Simulation summary

compound, space group, case, method, result, experiment
1T-hafnium diselenide, #164, "2D sheet, number of layers: 4", r2SCAN meta-GGA, ionisation energy 5.78 eV, -
NaCl-type strontium sulfide, -, "(001) slab, 11.8 Å thick film", DFT (PBEsol), calculated direct band gap 2.293 eV, "bulk SrS (NaCl type, Fm-3m): smallest direct gap = 4.83 eV (single crystal, 2 K, direct gap at X point)"